First-principles data

| Compound | Theory | Nearest surface Ir distance from adsorbate C [Å] | Nearest surface Ir distance from adsorbate Si [Å] | d_C–Si of the adsorbed species [Å] |
|---|---|---|---|---|
| SiC/Ir(211) | rev-vdW-DF2 | 1.99 | 2.42 | 1.97 |